Computed values

Compound & Symmetry & Case & Method & Remark & Result \\
\hline
non-crystalline Ga2O3 & - & O atom (bonded to 3 Ga; 3.45 Å from the defect) at an O vacancy holding one H (charge +1; as H on metal; the missing O was bonded to 3 Ga; nearest metals Ga at 1.9 Å, Ga at 2.2 Å, Ga at 2.3 Å, Ga at 3.3 Å and Ga at 3.7 Å) & DFT (r2SCAN) & not checked against measurements; a learned potential made the glass; without the cell's charged background, about 0.2 eV higher per unit of positive charge; with the core hole its sign may differ & O 1s binding energy shift in the initial-state approximation, relative to the O mean in the pristine film -0.50 eV; initial-state contribution to the O 1s binding energy shift, referenced to the same atom with no defect present 0.03 eV \\
Cl-covered monoclinic HfO2(-111), 9.2 Cl atoms/nm² & - & reaction Hf* + 4 Cl* + 3 Hhfac(g) → Hf vacancy + HfCl(hfac)3(g) + 3 HCl(g) at a top Hf atom (originally bonded to 4 O and 3 Cl), surface unit cell of 1.31 nm² & HSE06-D3(BJ)//r2SCAN+rVV10 & r2SCAN+rVV10 missed its lab check on which materials etch; includes the strain of a crowded layer; may include a rearrangement of the surface & overall reaction energy, normalised to the number of atoms removed 1.11 eV \\
model native oxide of Cu: Cu2O(100), bridging OH coverage 5.6 per nm² & - & bis(ethylcyclopentadienyl)ruthenium adsorbed on a full inhibitor layer of ethanol (bound by EtOH + OH* → C2H5O* + H2O; 5.6 per nm²), 1.43 nm² surface unit cell & transition-state theory on r2SCAN+rVV10 & not checked against measurements; with estimated vibrations & lg(k_des/s⁻¹), molecular desorption, T = 150 °C 12.9 \\
an interstitial O2 molecule in amorphous In-Ga-Zn oxide (In:Ga:Zn = 3:1:1) & - & at a site beside a void where it rests at charge 0 as a triplet O2 molecule, with O bonded to no metal, and O bonded to no metal & DD-PBE0 & a learned potential made the glass; not checked against measurements, and a related check on crystals missed; one site in one model & (0/2-) charge transition level below the CBM 0.34 eV; (0/-) charge transition level below the CBM 0.37 eV; (-/2-) charge transition level below the CBM 0.31 eV \\
reaction Ru(CO)2(PF3)(g) + e⁻ → Ru(CO)2⁻(g) + PF3(g) & - & - & ωB97M-V//ωB97X-D3(BJ) & not checked against measurements & thermodynamic threshold (T = 0 K) 0.35 eV \\
quartz (SiO2) & P3221 & complex formed by aluminum incorporated on the silicon sublattice and a fluorine interstitial (Al_Si–F_i), charge -1, spin 1/2, about C1 symmetry, nucleus: Si with 4 O at 1.63 to 1.70 Å and 1 F at 1.75 Å, 1.7 Å from the atom with the most spin & PBEsol on HSE06 geometries & - & site spin magnetisation (Voronoi-cell integration) -0.010 electrons \\
CoO adsorbate on Co(0001) & - & - & optB88-vdW//rev-vdW-DF2 & the same calculation in rev-vdW-DF2 missed its lab check on binding energies & harmonic free energy of adsorption at 10 Pa and 200 °C -3.20 eV; harmonic free energy of adsorption at 10 Pa and 300 °C -2.94 eV; harmonic free energy of adsorption at 10 Pa and 400 °C -2.68 eV \\
dipolar dissociation (DD) of an isolated SiF3(O2CH) molecule by electron impact to give SiF3⁻ and isomerized O2CH⁺ & - & - & ωB97M-V//ωB97X-D3(BJ) & not checked against measurements & thermodynamic threshold (T = 0 K) 10.41 eV \\
NH2 adlayer on the Cu(111) surface & - & 0.9 nm² surface supercell & RPBE//rev-vdW-DF2 & a forced packing, past saturation & mean energy of formation per adsorbate from NH3(g) and H2(g) at 14.4 per nm² 1.46 eV \\
bare Ru(0001) surface & - & reaction Ru(tmm)(CO)3 → C7H5O3Ru* + H* (by C-H scission; Ru(tmm)(CO)3 = tricarbonyl(trimethylenemethane)ruthenium) at a full inhibitor layer of iodoethane (bound by EtI → C2H4* + I* + ½ H2; 2.5 per nm²), 1.57 nm² surface unit cell & r2SCAN+rVV10 & an unconfirmed saddle & C–H distance between the reacting atoms in the transition state 1.48 Å; H–Ru distance between the reacting atoms in the transition state 1.65 Å; C–Ru distance between the reacting atoms in the transition state 2.09 Å \\
water molecule taken up intact or as two OH groups by amorphous InGaZnO4 formed by cooling at 270 kelvin per picosecond & - & sites beside voids, averaged & HSE06 (relaxed in HSE06) & a learned potential made the glass; not checked against measurements, and a related check on crystals missed & relative energy of the two-OH form (intact molecule taken as zero) -0.70 eV \\
Janus WSSe (Se-W-S from bottom to top) on monolayer WSe2 with AbA BaB stacking & - & stacking listed bottom to top, anions in uppercase, layers strained to a common in-plane lattice constant & r2SCAN+rVV10 & not checked against measurements & calculated band-gap energy 1.47 eV \\
Si–N bond-breaking reaction of Si(NH2)3-NHSiH3 (a cluster representing silicon nitride) with HF and acetic acid in water & - & extra explicit H2O: 3, etchant: 1 mol/L, preassociated, mechanism: associative & ωB97M-V/SMD//B3LYP-D4 & this method missed its lab check & electronic energy change from the isolated reactants to the product complex -170.8 kJ mol⁻¹ \\
amorphous multicomponent oxide with In, Ga and Zn cations in a mole ratio of 4:2:3 & - & O atom (neighbours Ga at 1.86 Å (which has 4 O), Ga at 1.94 Å (6 O), Zn at 1.98 Å (4 O), In at 2.40 Å (6 O); 3.49 Å from the defect) at interstitial H (charge -1; as H on metal; nearest metals Zn at 1.7 Å, In at 2.0 Å, Ga at 2.5 Å, Zn at 3.0 Å and In at 3.1 Å) & HSE06 on r2SCAN geometries & such values missed their lab check; a learned potential made the glass; usually not the lowest form at this charge; includes a lasting rearrangement of the glass & ¹⁷O C_Q -2.47 MHz; EFG tensor asymmetry 0.76 \\
Ti(NH2)F2* + H* → Ti(NH2)F* + HF* on TiN(100) (N/Ti termination) & - & - & r2SCAN+rVV10//rev-vdW-DF2 & the same calculation in rev-vdW-DF2 missed its lab check; freeing the products takes more than this barrier; a reactant or product has no intact minimum & barrier height from the separately adsorbed reactants 1.89 eV \\
(0001) twinning boundary in the WC-type phase of WC & - & - & RPBE & not checked against measurements & work of separation (W_sep) 8.06 J/m2 \\
the gas-phase dissociative ionization e⁻ + NtBu → (CH3)2CN⁺ (rearranged) + CH3 + 2 e⁻ & - & parent molecule: tert-butylnitrene & r2SCAN-D4//ωB97X-D3(BJ) & not checked against measurements & thermodynamic threshold (T = 0 K) 6.99 eV \\
θ-CuAl2 & I4/mcm & tantalum incorporated on the copper sublattice (Ta_Cu) & DFT-PBEsol & not checked against measurements & Ω_rel 14.1 Å³; slope of the defect formation energy versus biaxial strain in the (001) plane (tensile positive) -111 meV/%; strain coefficient of the formation energy for uniaxial stress along [100], tension positive -36 meV/% \\
gas-phase dissociative electron attachment e⁻ + BMe2(NHtBu) → BMe2 + NHtBu⁻ & - & - & ωB97M-V//ωB97X-D3(BJ) & not checked against measurements & thermodynamic threshold (T = 0 K) 4.83 eV \\
SiO2 on (110) silicon & - & Si atom (bonded to 4 O at 1.57 to 1.74 Å; 2.3 Å from the defect's centre; 2.3 Å into the amorphous SiO2 from the interface) at interstitial H (charge +1; 1.2 Å into the amorphous SiO2 from the interface) in a stack & HSE06 ΔSCF & atoms' shifts narrowly missed their lab check; one small model of the interface; the frozen core made Si's shifts 12% too large in test molecules & Si 2p BE shift vs. the same atom without the defect 1.42 eV \\
amorphous carbon hydrogenated to 36 at.% H (model composition C96H54) & - & one Xe atom, diffusion bottleneck in a single cell, its center 1.63 Å from the closest atom of the guest-free glass, closest contact d(Xe–H) = 2.22 Å & PBE0-D3(BJ) on r2SCAN+rVV10 geometries & not checked against measurements; the glass is a bond-switching model & energy barrier for permeation from the gas phase to the highest saddle point on the most favourable path through the glass 3.48 eV; diffusion energy barrier ΔE_diff (top of the easiest pathway through the glass, with the lowest-energy site as zero) 3.95 eV \\
amorphous indium gallium oxide with an atomic In:Ga ratio of 3:1 & - & O atom (bonded to 3 In and 1 Ga at 2.00 to 2.22 Å), melt-quench model no. 4, without defects & LAK on r2SCAN geometries & such values missed their lab check; a learned potential made the glass & ¹⁷O C_Q 2.78 MHz \\
adsorbate-free amorphous Al2O3 & - & reaction Al(OCH3)2* + CH3OH(g) → Al(OCH3)3* + H* (on O) at a top Al atom (originally bonded to 3 O), surface unit cell of 1.11 nm² & rev-vdW-DF2//r2SCAN+rVV10 & not checked against measurements; one patch of a glass that a learned potential made & reaction energy of the ligand's uptake -0.93 eV \\
single Au adatom on a free-standing pristine 1H-NbS2 monolayer & - & - & r2SCAN+rVV10 on rev-vdW-DF2 geometries & this method missed its lab check; noisy, as this method makes the sheet falsely magnetic & E_sheet + E_free atom − E_sheet+atom at the most stable site 1.87 eV; transition-state energy for penetration relative to the free atom 1.23 eV \\
perovskite SrTiO3 with 2 substitutional Er_Ti and 1 V_O in 4 formula units & - & lowest-energy configuration found, zero stress, space group Pm & DD-PBE0 on r2SCAN+rVV10 geometries & not checked against measurements; 4f levels left out & calculated band-gap energy 4.57 eV \\
Hf0.5Zr0.5O2 in the monoclinic P21/c structure, cation sublattice 12.5% occupied by Nb and 3.12% vacant to compensate the dopant charge & - & unstressed, disorder represented by a single Zr14Hf13Nb4O64 quasirandom cell & r2SCAN+rVV10 & not checked against measurements & Hill average of the bulk modulus, KH 170 GPa; Hill shear modulus, GH 92 GPa \\
Ir & Fm-3m & fluorine interstitial (F_i), in 1 bar HF + 1 bar H2, provided no compound precipitates & PBEsol on rescaled r2SCAN geometries & not checked against measurements & log10 of the equilibrium concentration of dissolved F in atoms per host atom at 100 °C -104.3; log10 of the equilibrium concentration of dissolved F in atoms per host atom at 400 °C -60.0; log10 of the equilibrium concentration of dissolved F in atoms per host atom at 800 °C -39.3 \\
Si0.5Ge0.5(100)(2×1) with two H per dimer (one on each atom) & - & etch step (*Si)SiF3 + HF(g) + H2O(g) → *SiH + H2O(g) + SiF4(g) (HF breaking the last Si-Si back bond, with H2O as the proton's relay; once the site has reacted with 2 HF), reactant geometry at the Si center: r(Si-F) = 1.58, 1.59, 1.59 Å, r(Si-Si) = 2.33 Å, the 2.33 Å bond dissociates, in-plane cell area 1.22 nm² & HSE06-D3(BJ)//r2SCAN+rVV10 & its k-points omit Γ, so the gap may be too wide; may include the relief of strain in an etched pit; one random arrangement of the alloy & calculated E_LUMO − E_HOMO of the reacted thin slab (surface states counted, any gas product removed) 2.23 eV; E_HOMO of the reacted slab (E_vac = 0, any gas product removed) -5.30 eV; slab LUMO energy vs. vacuum after reaction, with any gas-phase product removed -3.07 eV \\
the aqueous half-reaction [Ir(NH3)6]⁴⁺ + e⁻ ⇌ [Ir(NH3)6]³⁺ & - & - & PBE0-D3(BJ)/SMD//B3LYP-D4 with no outer waters and a literature proton hydration energy & the same calculation in ωB97M-V/SMD missed its lab check; the method's mean absolute error on like measurements is 0.38 V & standard electrode potential vs SHE 2.86 V \\
gas-phase ion-pair formation e⁻ + InMe(acac) → InMe⁺ + acac⁻ + e⁻ & - & acac: acetylacetonato & B2GP-PLYP-D3(BJ)//ωB97X-D3(BJ) & not checked against measurements & thermodynamic threshold (T = 0 K) 6.99 eV \\
amorphous gallium zinc oxide with an atomic Ga:Zn ratio of 5:1 & - & O atom (bonded to 3 Ga at 1.85 to 1.99 Å) (the higher in coupling of 2 such), melt-quench model no. 1, without defects & r2SCAN with semicore states & such values missed their lab check; a learned potential made the glass & ¹⁷O C_Q 5.87 MHz \\
added Si atom in a-Ti38B25N37 & - & largest interstitial voids as initial sites, relaxed, arithmetic mean over sites & DFT (r2SCAN) & not checked against measurements; a learned potential made the glass & solution energy relative to bulk Si 0.92 eV \\